wurtz-kesterite Li2ZnSnS4 by HSE06's gap, shifted by Allen-Heine-Cardona theory (r2SCAN) and a learned potential's expansion (of a structure that only it relaxed) -> E_g (300 K, r2SCAN phonons) 2.98 eV
orthorhombic calcium hafnate [Pnma, no. 62] by HSE06's gap, shifted by Allen-Heine-Cardona theory (r2SCAN) and a learned potential's expansion (of a structure that only it relaxed) -> E_g (300 K, r2SCAN phonons) 5.60 eV
MgAs2 [I4122, no. 98] by HSE06's gap, shifted by Allen-Heine-Cardona theory (r2SCAN) and a learned potential's expansion (of a structure that only it relaxed) -> E_g (300 K, r2SCAN phonons) 1.35 eV